First-principles data

| Compound | Symmetry | System | Functional | Remark | Result |
|---|---|---|---|---|---|
| a Si dangling bond (backed by two Si and one O) near the interface of Al2O3 on Si(001) | - | 0.6 Å into the Si from interface 1, the upper (001) face of Si against Al2O3, total charge -1, reaction: Si-H + H in a bond of the channel → bare Si + H2 | r2SCAN + harmonic transition-state theory | one path at one site in one model; the bonds that change differ from those named; only H's modes are counted; no tunnelling; the same calculation in HSE06 missed its lab check | hydrogen-to-deuterium isotope effect on the forward reaction rate at 125 °C 3.8; hydrogen-to-deuterium isotope effect on the forward reaction rate at 400 °C 2.2; hydrogen-to-deuterium isotope effect on the backward reaction rate at 125 °C 3.5; hydrogen-to-deuterium isotope effect on the backward reaction rate at 400 °C 2.6 |
| heavily vanadium-doped SiGe (F-43m, 1.5×10²¹ dopant atoms/cm³ on 6.25% of the silicon sites) | - | ordered alloy, periodic dopants in charge state q = 0, undoped lattice parameters from r2SCAN, w/o SOC | HSE06 on r2SCAN geometries | not checked against measurements; its carriers are neither clearly free nor bound | doped-to-pristine valence band velocity ratio with band folding removed, at the level reached by one hole per dopant 0.75; spectral weight retained by the unfolded valence band at the level one hole per dopant would reach 64 %; atom-projected V fraction of the valence band at E_F for a hole density equal to the dopant density 14 %; undoped-host share of the valence band on the replaced atom at the Fermi level for one hole per dopant 2.5 % |
| reactant complex of the gas-phase protolysis CuI + HN(CH3)2 → Cu(N(CH3)2) + HI | - | total electron spin 0 | PBE0-D3(BJ)//ωB97X-D3(BJ) | not checked against measurements | relative enthalpy at 298 K (vs. separated reactants) -157.4 kJ/mol |
| α-cristobalite SiO2(101) surface with 4.9 single silanol groups per nm² | - | O atom (in CH3AlClO3; bonded to O and C; accepting an H bond from O) of the adsorbed product of the step O-AlMeCl* + O3 → O-AlCl(CH2-OOOH)* (earlier: AlMe2Cl monomer binds at O-H and loses Me as CH4), adsorbate coverage of 0.61 per nm² | r2SCAN+rVV10 | the product may have lower forms | d(O–O) 1.41 angstrom; d_O-C 1.46 angstrom; H-to-acceptor distance in the hydrogen bond received from oxygen 1.88 angstrom; z − z(top heavy atom of the adsorbate-free surface) 2.1 angstrom |
| gaseous RhF6 | - | name: rhodium hexafluoride | r2SCAN-D4//ωB97X-D3(BJ) | not checked against measurements; this method's vertical and adiabatic electronic energies are in an impossible order, so at least one is poor | vertical ionization potential 13.48 eV; adiabatic ionisation potential (AIP) for forming the cation as weakly bound fragments 14.72 eV |
| unsupported (001) nanosheet comprising 6 cationic layers of t-HfO2 (P42/nmc) | - | reference cell for hkl: 3.6 × 3.6 × 5.2 Å, adsorbate loading per face: 4 H2O per 25 Å² | one-shot HSE06 on r2SCAN+rVV10 orbitals and geometries | not checked against measurements; it may have no barrier to the lower form; some molecules are loosely bound and turn easily; sensitive to the arrangement of H; only metastable; the k-mesh can miss a band edge | E_vac − E_CBM(bulk) averaged over both faces 1.90 eV |
| 4H-SiC | P63mc | Mg-for-Si substitution adjacent to interstitial F, 4H polytype, charge +1, spin 1, on the quasi-cubic site of Si, about Cs symmetry, nucleus: C with 3 Si at 1.85 to 1.87 Å and 1 Mg at 2.12 Å, with the most spin, mean of 2 alike | DD-PBE0 on HSE06 geometries | - | ¹³C isotropic hyperfine parameter a_iso 21.4 MHz; dipolar ¹³C hyperfine coupling constant T (A∥ = a_iso + 2T) 24.6 MHz; spin-up minus spin-down electron count in the atom's Voronoi cell 0.513 electrons |
| pristine Ru(0001) | - | band of the umbrella of CH3 bonded to Ru and Si (2 modes per cell) at the reacting site before the step Cl* + SiMe3* → SiMe3Cl (earlier: SiMe3Cl dissociates at its bond to Cl), lateral cell size 1.0 nm² | DFT (PBEsol) | not checked against measurements | out-of-plane IR intensity per cell 6.0 km/mol |
| α-Ga2O3 | R-3c | Sr-for-Ga substitution | r2SCAN meta-GGA | - | minimum Sr–O interatomic distance in charge state +3 2.27 angstrom; displacement of Sr from the lattice site in charge state +3 0.69 angstrom; minimum Sr–O interatomic distance in charge state 0 2.21 angstrom; displacement of Sr from the lattice site in charge state 0 0.45 angstrom; minimum Sr–O interatomic distance in charge state -1 2.21 angstrom; displacement of Sr from the lattice site in charge state -1 0.40 angstrom |
| reaction Rh(MeCp)(chd)* + H* → Rh(chd)* + MeCpH* on Rh(211) | - | MeCpH: 1-methylcyclopentadiene, chd: 1,3-cyclohexadiene | r2SCAN+rVV10//rev-vdW-DF2 | this method puts whole depositions too far uphill; an adsorbate's ring lies on the surface, and has nearly left its metal; the slab's lower magnetic state isn't used | ΔE_r (each adsorbed species calculated separately) -1.74 eV |
| the reaction Ru(Me-amd)2(CO)2* → Ru(Me-amd)2(CO)* + CO* on Al-terminated RuAl(100) precovered with 13.6 H per nm² | - | 1.61 nm² cell, Me-amd: N,N'-dimethylacetamidinate | harmonic transition-state theory on rev-vdW-DF2 | this method missed its lab check on clean surfaces' barriers; the barrier may be far too high, as the path may not begin at the reactant's lowest pose; the saddle is mainly another motion than the bond's breaking; may be too fast, as any rise to the separated fragments isn't counted | log10 of the forward rate coefficient in s⁻¹ at 200 °C -2.7; log10 of the forward rate coefficient in s⁻¹ at 300 °C 0.0; log10 of the forward rate coefficient in s⁻¹ at 400 °C 1.9; common logarithm of the reaction probability per surface collision from the gas phase at 300 °C, layer blocking not included 0.0 |
| Pd2Si | P-62m | Fe2P-type, uniaxial tension along [0001], other stress components relaxed | r2SCAN meta-GGA | past the first instability in r2SCAN | lateral strain ε_lat parallel to [2-1-10] at 27.5% axial extension -6.7 %; lateral strain ε_lat parallel to [2-1-10] at 30% axial extension -7.0 %; lateral strain ε_lat parallel to [2-1-10] at 32.5% axial extension -7.3 %; lateral strain ε_lat parallel to [2-1-10] at 35% axial extension -7.6 %; lateral strain ε_lat parallel to [2-1-10] at 37.5% axial extension -7.9 %; lateral strain ε_lat parallel to [2-1-10] at 40% axial extension -8.1 % |
| intermediate in the gas-phase formation of IrH(CO)3 and SiH3SiH2Cl from IrCl(CO)3 and Si2H6 via ligand exchange | - | 2S+1 = 1, sole reacting bonds present: Ir–Cl (reactant side), Ir–H (product side) | ωB97X-D3(BJ) | - | entropy relative to the separated reactants at 298 K and 1 bar -160.6 J/(mol K); iridium–silicon interatomic distance for the additional bond joining the reactants 2.42 angstrom; Mayer bond index of the additional Ir–Si bond joining the two reactants 0.69; sum of Hirshfeld charges on the atoms of the first reactant 0.14 e |
| GeAsSe | Pnna | Bi on Se's site | r2SCAN+rVV10 | - | minimum Bi–Ge interatomic distance in charge state +1 2.76 angstrom; displacement of Bi from the lattice site in charge state +1 0.72 angstrom; minimum Bi–Ge interatomic distance in charge state 0 2.70 angstrom; displacement of Bi from the lattice site in charge state 0 0.48 angstrom; minimum Bi–Ge interatomic distance in charge state -1 2.65 angstrom; displacement of Bi from the lattice site in charge state -1 0.43 angstrom |
| nitrogen vacancy near the Al2O3/GaN(0001) interface | - | d = 1.5 Å into GaN, interface 1: Ga-polar GaN(0001)/Al2O3 | HSE06 hybrid DFT | one site in one model; the defect moves or rebonds away from this site; includes a wider rearrangement of the stack; this method missed its lab check | defect transition level (+3/+1) above E_V of GaN 1.71 eV |
| gaseous TiCl3(Me-amd) | - | name: trichloro(N,N'-dimethylacetamidinato)titanium | ωB97X-D3(BJ) | - | zero-point energy correction 3.730 eV |